Calculated properties

When a (100)-oriented surface of GaBi2 intermetallic (space group I4/mmm, #139) (9.3 Å thick layer) is calculated with r²SCAN, the average nearest-neighbor distance is 3.003 Å, the slab thickness d between the centres of the outermost atoms is 7.293 Å and the separation of the closest pair of atoms is 2.966 Å. When the (11-20) surface of In3GaAsSb3 (space group R3m) (4.5 Å film) is calculated with r²SCAN, the average nearest-neighbor distance is 2.655 Å, the slab thickness d between the centres of the outermost atoms is 3.070 Å and the separation of the closest pair of atoms is 2.595 Å. When the (100) surface of WMo (space group P4/nmm) (11.1 Å film) is calculated with r²SCAN, the average nearest-neighbor distance is 2.667 Å, the slab thickness d between the centres of the outermost atoms is 8.809 Å and the separation of the closest pair of atoms is 2.638 Å. We ran r²SCAN on In4AsSb3(010) surface (space group C2/m, #12) (8.3 Å thick layer) and found that its average nearest-neighbor distance is 2.838 Å, its slab thickness d between the centres of the outermost atoms is 6.617 Å and its separation of the closest pair of atoms is 2.720 Å. We ran GGA-PBEsol on the (100) surface of Pd3Ni (space group I4/mmm) (7.6 Å film) and found that its average nearest-neighbor distance is 2.600 Å, its slab thickness d between the centres of the outermost atoms is 5.718 Å and its separation of the closest pair of atoms is 2.549 Å. We ran r²SCAN on the (100) surface of Rh3Al (space group I4/mmm) (5.7 Å film) and found that its average nearest-neighbor distance is 2.611 Å, its slab thickness d between the centres of the outermost atoms is 3.755 Å and its separation of the closest pair of atoms is 2.592 Å. When a (100)-oriented surface of HfRh2Al5 intermetallic (space group I4/mmm, #139) (8.1 Å thick layer) is calculated with r²SCAN, the average nearest-neighbor distance is 2.549 Å, the slab thickness d between the centres of the outermost atoms is 6.208 Å and the separation of the closest pair of atoms is 2.430 Å. We ran r²SCAN on a (001)-oriented surface of Hf8Al intermetallic (space group I4/mmm, #139) (8.5 Å thick layer) and found that its average nearest-neighbor distance is 2.961 Å, its slab thickness d between the centres of the outermost atoms is 6.388 Å and its separation of the closest pair of atoms is 2.918 Å. When a (100)-oriented surface of Rh2PtIn intermetallic (space group I4/mmm, #139) (4.0 Å thick layer) is calculated with r²SCAN, the average nearest-neighbor distance is 2.654 Å, the slab thickness d between the centres of the outermost atoms is 2.698 Å and the separation of the closest pair of atoms is 2.614 Å. When a (001)-oriented surface of SrIrSi (strontium iridium silicide) (space group P2_13, #198) (12.9 Å thick layer) is calculated with r²SCAN, the average nearest-neighbor distance is 2.540 Å, the slab thickness d between the centres of the outermost atoms is 11.90 Å and the separation of the closest pair of atoms is 2.226 Å. When the (0001) surface of Mg2ScPd2 (space group P-3m1) (11.0 Å film) is calculated with r²SCAN, the average nearest-neighbor distance is 2.729 Å, the slab thickness d between the centres of the outermost atoms is 9.331 Å and the separation of the closest pair of atoms is 2.726 Å. We ran r²SCAN on the (010) surface of Ti3VO8 (space group Immm) (9.7 Å film) and found that its average nearest-neighbor distance is 1.861 Å, its slab thickness d between the centres of the outermost atoms is 8.952 Å and its separation of the closest pair of atoms is 1.743 Å.